Simulation summary

Al5GaAs4Sb2 (P1) (+1% biaxial strain in the (100) plane) was studied in GGA-PBE, where its longest As–neighbour distance in the first coordination sphere equals 2.546 Å and its lattice strain Δd/d_0 of the (100) planes equals -0.547 %.
Within GGA-PBEsol, AlAsBSb (R3m) (P = 1 GPa) is found to have a N(E) within ~0.2 eV of E_F of 0.313 states/eV per atom.
Within GGA-PBEsol, Ba2ZrPbO6 (P4/mmm) is found to have an E_f of -2.61 eV/atom.
ScInO3 (scandium indium oxide) (R-3c) was studied in GGA-PBE, where its B_0 equals 141 GPa.